First-principles data

Within r²SCAN+rVV10, wurtzite GaN with Mg on 8.33% of the cation sites and Si on 8.33% of the cation sites ((0001) film at +2% biaxial strain, one quasi-random Ga40Mg4Si4N48 cell, single domain) is found to have a clamped-ion piezoelectric coefficient e33 of -0.72 C/m², an internal-strain contribution to the piezoelectric constant e33 of 1.80 C/m² and a clamped-ion elastic stiffness C33 of 430 GPa. Within r²SCAN+rVV10, wurtzite ZnS doped with 4.17% Cd on the cation sites (fully relaxed, single Zn46Cd2S48 SQS, single domain) is found to have a clamped-ion piezoelectric coefficient e33 of -0.72 C/m², an internal-strain contribution to the piezoelectric constant e33 of 0.95 C/m² and a clamped-ion elastic stiffness C33 of 184 GPa. the polar Pca2₁ phase of ZrO2 with 6.25 cat.% Ge and 6.25 cat.% Sn (σ = 0, Zr28Ge2Sn2O64 SQS (one configuration), monodomain, direction 1 = longest axis, direction 3 = +P defined from the fluorite structure) was studied in r²SCAN+rVV10, where its clamped-ion piezoelectric coefficient e33 equals 0.52 C/m², its internal-strain contribution to the piezoelectric constant e33 equals -3.23 C/m² and its clamped-ion elastic stiffness C33 equals 436 GPa.